Computed values

Mg2HgTe3 (Cc); r²SCAN+rVV10; density ρ: 5.17 g/cm3; signed distance to the hull of all other phases (positive above): 12 meV/atom; cohesive energy of the solid: 2.71 eV atom⁻¹
CsLa5Al2N2 (P4/mmm); r2SCAN; density ρ: 5.37 g/cm3; cohesive energy of the solid: 4.28 eV atom⁻¹; density of states at the Fermi level: 0.624 per eV per atom
YCuOTe (P4/nmm); r2SCAN; density ρ: 6.60 g/cm3; signed distance to the hull of all other phases (positive above): 43 meV/atom; cohesive energy of the solid: 5.30 eV atom⁻¹
YTh2 (P6/mmm); r2SCAN; density ρ: 9.23 g/cm3; signed distance to the hull of all other phases (positive above): 65 meV/atom; cohesive energy of the solid: 5.27 eV atom⁻¹; density of states at the Fermi level: 1.10 per eV per atom